Calculated properties

[HSE06 ΔSCF on r2SCAN+rVV10 geometries] hydroxylated (001) surface of monoclinic HfO2 with 7.6 bridging OH groups per nm², surface Hf atom (bonded to 5 O, and to F of the adsorbate; 1.2 Å below the adsorbate-free surface's top heavy atom) beside reacted MoF6 (split into F5MoO (with O from the slab, on Hf) and F (on Hf)), coverage 0.95 per nm² (remark: its lab check passed, but had no case like this; its calibration, in a metal, may not carry over; other products may be lower; less sure for a transition metal in a compound): binding energy Eb of the hafnium 4f7/2 level with respect to the vacuum level of the surface without adsorbates (calibrated to one measured line) = 22.07 eV